Calculated properties

Within WC, a (100) film of AlCu (about 11 Å thick) (remark: doubtful) is found to have an electronic density of states near the Fermi level (within about 0.2 eV) of 0.359 states/eV per atom.

Within HSEsol, Ge substituting for Ga in a sheet of InGaTe2 (11.1% Ge) is found to have an ionization energy of 4.56 eV.

Within HSE06@PBE, a (100) slab of t-ZrO₂ (10.9-Å-thick slab) is found to have an ionization energy of 7.16 eV.

A (010) slab of monoclinic Ni₃Te₂ (space group P2₁/m, #11) (7.6-Å-thick slab) was studied in DFT-LDA, where its electronic density of states near the Fermi level (within about 0.2 eV) equals 1.085 states/eV per atom.

Within PBE+D3, magnesium-site calcium in dolomite-type MgCdC₂O₆ (space group R3̄, #148) (sublattice concentration 1/4) (remark: doubtful: it includes the strain energy of another functional's geometry) is found to have a ΔE_sub of -1.02 eV.

monoclinic TiMo₆ (space group C2/m, #12) was studied in DFT (PBE) (remark: doubtful: it includes the strain energy of another functional's geometry), where its heat of formation equals -0.07 eV/atom.

Within LAK, orthorhombic Y₃Sc₃FeSb₂ (space group Amm2, #38) is found to have a V/N of 25.3 A^3/atom.

Selenium-site antimony in trigonal MoReS₃Se (space group P3m1, #156) (sublattice concentration 1/4) was studied in MACE-MPA-0 (machine-learned potential) (remark: doubtful: it includes the strain energy of another functional's geometry), where its ΔE_sub equals -0.03 eV.

Within SevenNet-0 (machine-learned potential), a neutral oxygen interstitial in cubic MgO (space group F4̄3m, #216) (32-atom supercell, O-rich conditions) is found to have an energy of formation of 1.58 eV.

A (112̄0) slab of hexagonal LuSi₂ (10.2-Å-thick slab) was studied in DFT (PBE), where its surface energy σ equals 0.57 J/m^2.

The (101) surface of Zr2Ir (space group I4/mcm) (10.6 Å film) was studied in r2SCAN meta-GGA, where its workfunction equals 3.78 eV.

Within r2SCAN meta-GGA, tin-site gold in trigonal Pb₂SnSe₃ (space group P3̄m1, #164) (sublattice concentration 1/4) (remark: doubtful: it includes the strain energy of another functional's geometry) is found to have a ΔE_sub of 1.61 eV.